Calculated properties

YAu5As [P4/mmm] (constrained to the YPt5As lattice) was studied in PBEsol, where its near-Fermi-level density of states (DOS, window half-width ≈ 0.2 eV) equals 0.409 states/eV per atom.